| Formula | Symmetry | Case | Theory | Remark | Result |
|---|---|---|---|---|---|
| [NiCl4(H2O)2]- (solvent: water) | - | octahedral, doublet | B3LYP-D4/C-PCM with no outer waters | - | O–H bond length of the H with the most positive partial charge 0.972 Å; zero-point vibrational energy 142.7 kJ mol⁻¹; CN of Ni 6 |
| Rh(EtCp)(cod) adsorbed on Rh(211) precovered with 11.2 H per nm² | - | 1.78 nm² cell, cod: 1,5-cyclooctadiene | optB88-vdW//rev-vdW-DF2 | the same calculation in rev-vdW-DF2 missed its lab check on clean surfaces; an adsorbate's ring lies on the surface, and has nearly left its metal | adsorption energy (negative values indicate binding) -2.27 eV |
| (101)-oriented α-cristobalite SiO2 with a single-silanol surface concentration of 4.9 × 10¹⁴ cm⁻² | - | O atom (in C10H24N3O3W; bonded to O and C) of the adsorbed product of the step O-W(NtBu)2(NMe2)* + O3 → O-W(NtBu)2(NMeCH2-OOOH)* (earlier: W(NtBu)2(NMe2)2 binds at O-H and loses NMe2 as HNMe2), coverage 0.61 per nm² | HSE06 ΔSCF on r2SCAN+rVV10 geometries | its lab check passed, but had no case like this; the product may have lower forms; less sure, as electrons probably drifted into a level that the hole pulls down | O 1s core ionization energy (relative to the vacuum level of the surface with no adsorbate, calibrated using one experimental peak) 539.49 eV; EB(O 1s) − EB(substrate O 1s) 1.54 eV |
| BH3* + F* → BH2* + HF* on Ir(211) predosed to 12.8 F per nm² | - | 1.09 nm² cell | rev-vdW-DF2 | this method missed its lab check on clean surfaces' barriers; a bond is so stretched that an adsorbate may be little more than its pieces; the layer rearranges into a higher form than its reference, and a lower one may exist; an adsorbed state may be short-lived | reverse activation barrier from the separately adsorbed products 1.79 eV |
| slab of Si(110) whose top-layer atoms are each capped with one F | - | etch step (*Si)(*SiF)2SiF + F2(g) → (*Si)(*SiF)SiF2 + *SiF2 (F2 breaking the Si-Si chain bond), 1.25 nm² cell | transition-state theory on r2SCAN+rVV10 | this method missed its lab check on barriers; a lower path may exist; for an etchant aimed at that atom, though a free one may go elsewhere | log10 of the reaction rate per free site in s⁻¹ from the gas phase at 1 Torr and 25 °C 3.3; log10 of the reaction rate per free site in s⁻¹ from the gas phase at 1 Torr and 250 °C 3.4; log10 of the reaction rate per free site in s⁻¹ from the gas phase at 1 Torr and 600 °C 3.6; log10 of the rate constant in s⁻¹ for passage from the adsorbed state through the TS at 25 °C 10.2; log10 of the rate constant in s⁻¹ for passage from the adsorbed state through the TS at 250 °C 11.1 |
| gaseous ReOCl3 | - | name: trichlorooxorhenium | binary-encounter-Bethe (BEB) theory on G0W0 levels//ωB97X-D3(BJ) | not checked against measurements | total ionisation cross section σ_ion for 10 eV electrons 0.0913 Å²; total ionisation cross section σ_ion for 12 eV electrons 0.355 Å²; total ionisation cross section σ_ion for 15 eV electrons 1.96 Å²; total ionisation cross section σ_ion for 20 eV electrons 5.90 Å²; total ionisation cross section σ_ion for 30 eV electrons 11.1 Å²; total ionisation cross section σ_ion for 50 eV electrons 15.3 Å² |
| zinc-blende GaAs | F-43m, no. 216 | complex of silicon on the arsenic site and oxygen on the arsenic site, charge 0, Cs symmetry, local vibrational mode: the 3rd highest of 6 | HSE06 at r2SCAN's lattice | - | ω_harm (64-site cell, 1 k-point) 401 cm⁻¹ |
| fluorinated (001) surface of monoclinic HfO2 with a bridging F coverage of 7.6 nm⁻² | - | surface Hf atom (bonded to 4 O and 2 F, and to Br of the adsorbate; 1.1 Å below the adsorbate-free surface's top heavy atom) beside intact adsorbed HBr, coverage 0.95 per nm² | HSE06 ΔSCF on r2SCAN+rVV10 geometries | its lab check passed, but had no case like this; one of several forms of this termination; the surface is metastable, as it has a lower form; its calibration, in a metal, may not carry over; at best metastable, as a reacted form is lower; less sure for a transition metal in a compound | Hf 4f7/2 core ionization energy (relative to the vacuum level of the surface with no adsorbate, calibrated using one experimental peak) 22.79 eV |